Computed values

| crystal | space group | method | Debye temperature Θ$_{D}$ from the average sound velocity [K] |
|---|---|---|---|
| InAl5P6 | Cm | GFN1-xTB (tight binding) | 414.4 |